Calculated properties

We ran HSE06 on the (110) MgLa2O4 surface (Cmce) (film 12.5 angstroms in thickness) and found that its ionization potential (IP) is 5.52 eV. When the (100) surface of Ba2CoB2O6 (C2/m) (12.5 Å film) is calculated with PBEsol (remark: not the ground state), the ionization potential (IP) is 2.73 eV. We ran r2SCAN on a nitrogen dopant on a selenium site (site 3 of 3) in a sheet of In8Te2Se3S3 (1 out of 6) (remark: doubtful) and found that its ionization potential (IP) is 5.64 eV. When the (010) Ga3Al2P2Sb3 surface (Cm) (film 6.2 angstroms in thickness) is calculated with HSE06, the ionization potential (IP) is 5.38 eV. When the (110) K3BAs2 surface (C2/c) (film 12.6 angstroms in thickness) is calculated with LDA, the ionization potential (IP) is 3.03 eV. We ran LDA on an isolated sheet of Bi2S2Se and found that its ionization potential (IP) is 6.41 eV. When the (11-20) SnGeSeTe surface (R3m) (film 4.2 angstroms in thickness) is calculated with HSE06@PBE, the ionization potential (IP) is 5.07 eV. We ran PBEsol on the (11-20) CsCaSbBr6 surface (P312) (film 14.7 angstroms in thickness) and found that its ionization potential (IP) is 6.48 eV.